{"compound": "Al2Se2ICl", "space_group": "Cm", "method": "HSE06 hybrid DFT", "calculated minimum direct energy gap [eV]": 2.82, "calculated band-gap energy (incl. SOC) [eV]": 2.71, "calculated SOC-corrected minimum direct gap [eV]": 2.71}
{"compound": "ZrHf2Ba3O9", "space_group": "P-3m1", "method": "HSE06 hybrid DFT", "calculated minimum direct energy gap [eV]": 5.19, "calculated band-gap energy (incl. SOC) [eV]": 4.93, "calculated SOC-corrected minimum direct gap [eV]": 5.06}
{"compound": "Ag3Pd3IrO8", "space_group": "C2/m", "method": "HSE06 hybrid DFT", "calculated minimum direct energy gap [eV]": 0.84}
{"compound": "Ca3SbAs", "space_group": "Cmce", "method": "HSE06 hybrid DFT", "calculated minimum direct energy gap [eV]": 0.26, "calculated band-gap energy (incl. SOC) [eV]": 0.20, "calculated SOC-corrected minimum direct gap [eV]": 0.20}
{"compound": "Ca2SnS4", "space_group": "Ama2", "method": "HSE06 hybrid DFT", "calculated minimum direct energy gap [eV]": 3.67, "calculated band-gap energy (incl. SOC) [eV]": 3.56, "calculated SOC-corrected minimum direct gap [eV]": 3.65, "experiment": "Ca2SnS4 (orthorhombic): band gap = 2.32 eV"}
{"compound": "Fe3Te2Se", "space_group": "Cmm2", "method": "HSE06 hybrid DFT", "calculated minimum direct energy gap [eV]": 1.09, "calculated band-gap energy (incl. SOC) [eV]": 1.09}
{"compound": "Gd2BaO4", "space_group": "Fd-3m", "method": "HSE06 hybrid DFT", "calculated minimum direct energy gap [eV]": 4.89}
{"compound": "MgCaRaAs2", "space_group": "Cmc21", "method": "HSE06 hybrid DFT", "calculated minimum direct energy gap [eV]": 1.41, "calculated band-gap energy (incl. SOC) [eV]": 1.22, "calculated SOC-corrected minimum direct gap [eV]": 1.41}
{"compound": "UCr2K2S6", "space_group": "C2/m", "method": "HSE06 hybrid DFT", "calculated minimum direct energy gap [eV]": 1.88}
{"compound": "BaTe3O8", "space_group": "C2/c", "method": "r2SCAN meta-GGA", "calculated minimum direct energy gap [eV]": 3.25, "calculated band-gap energy (incl. SOC) [eV]": 3.21}
{"compound": "KAc2IO8", "space_group": "P2/m", "method": "r2SCAN meta-GGA", "calculated minimum direct energy gap [eV]": 2.84, "calculated band-gap energy (incl. SOC) [eV]": 2.61}
{"compound": "KCsSiSeS2", "space_group": "C2/m", "method": "HSE06 hybrid DFT", "calculated minimum direct energy gap [eV]": 3.61, "calculated band-gap energy (incl. SOC) [eV]": 3.49}
{"compound": "Na2Sc2TcO6", "space_group": "C2/m", "method": "HSE06 hybrid DFT", "calculated minimum direct energy gap [eV]": 3.52}
{"compound": "jokokuite (MnSO4·5H2O)", "method": "HSE06 hybrid DFT", "calculated minimum direct energy gap [eV]": 5.19}
{"compound": "ZnCoO3", "space_group": "C2/c", "method": "r²SCAN+U", "calculated minimum direct energy gap [eV]": 0.83}
{"compound": "TiP2S8", "space_group": "P-4n2", "method": "HSE06 hybrid DFT", "calculated minimum direct energy gap [eV]": 2.00, "calculated band-gap energy (incl. SOC) [eV]": 2.00}
{"compound": "PuLuRa2O6", "space_group": "Fm-3m", "method": "r2SCAN meta-GGA", "calculated minimum direct energy gap [eV]": 1.06, "calculated band-gap energy (incl. SOC) [eV]": 1.31}
{"compound": "C15H14INO", "space_group": "P21", "method": "HSE06 hybrid DFT", "calculated minimum direct energy gap [eV]": 3.51, "calculated band-gap energy (incl. SOC) [eV]": 3.49, "calculated SOC-corrected minimum direct gap [eV]": 3.50}
{"compound": "CuRb4Si2O7", "space_group": "P-1", "method": "HSE06 hybrid DFT", "calculated minimum direct energy gap [eV]": 3.83}
{"compound": "Pb4TeSe3", "space_group": "Cmmm", "method": "HSE06 hybrid DFT", "calculated minimum direct energy gap [eV]": 0.58, "calculated band-gap energy (incl. SOC) [eV]": 0.00}
{"compound": "K5Na3Br8", "space_group": "R-3m", "method": "HSE06 hybrid DFT", "calculated minimum direct energy gap [eV]": 5.51, "calculated band-gap energy (incl. SOC) [eV]": 5.33, "calculated SOC-corrected minimum direct gap [eV]": 5.33}
{"compound": "HoNaFr2Br6", "space_group": "Fm-3m", "method": "HSE06 hybrid DFT", "remark": "4f levels left out", "calculated minimum direct energy gap [eV]": 5.58, "calculated band-gap energy (incl. SOC) [eV]": 5.42, "calculated SOC-corrected minimum direct gap [eV]": 5.42}
{"compound": "Rb6CaBr8", "space_group": "R-3", "method": "HSE06 hybrid DFT", "calculated minimum direct energy gap [eV]": 5.39, "calculated band-gap energy (incl. SOC) [eV]": 5.22, "calculated SOC-corrected minimum direct gap [eV]": 5.22}
{"compound": "W6NaCCl18", "space_group": "P1", "method": "r²SCAN+U+rVV10", "calculated minimum direct energy gap [eV]": 1.31, "calculated band-gap energy (incl. SOC) [eV]": 1.24}